Calculated properties

amorphous In-Ga oxide (In:Ga = 1:1), Ga atom (bonded to 5 O; 3.76 Å from the defect) at an O vacancy holding one H (charge -1; as H on metal; the missing O was bonded to 3 In and 1 Ga; nearest metals Ga at 1.5 Å, In at 2.4 Å, In at 2.4 Å, In at 2.5 Å and Ga at 3.6 Å) by DFT (r2SCAN) (remark: such values missed their lab check; a learned potential made the glass; it may ionize in a larger cell; metals trap two of the electrons, and in HSE06 such forms are almost never as stable as charge +1) -> ⁷¹Ga quadrupole coupling C_Q (eQV_zz/h) -20.7 MHz, asymmetry parameter η of the electric field gradient tensor 0.46
a-GaZnO (Ga:Zn = 2:1), Ga atom (bonded to 4 O; 2.75 Å from the defect) at interstitial H (charge +1; as a hydroxyl; nearest metals Zn at 2.3 Å, Ga at 2.4 Å, Zn at 2.5 Å, Ga at 2.7 Å and Ga at 3.2 Å) by HSE06 on r2SCAN geometries (remark: such values missed their lab check; a learned potential made the glass; includes a lasting rearrangement of the glass) -> ⁷¹Ga quadrupole coupling C_Q (eQV_zz/h) -17.9 MHz